According to GGA-PBEsol, HgGeSe (P3m1, #156) has a bulk modulus of 27 GPa.
According to MACE-MPA-0 (machine-learned potential), LaNiGa (P-6m2, #187) has a formation energy of -0.54 eV/atom.
At the LDA level, HfTi3Si2C6 (P3m1, #156) (biaxial ε_∥ = -0.75%, (0001) plane) shows a computed band gap of 0.58 eV.
According to PET-OMAD-S (machine-learned potential), Au3In (Pmmn, #59) (pressurized to 6 GPa) has a lowest optical phonon at the zone centre (negative if imaginary) of 57.89 cm⁻¹.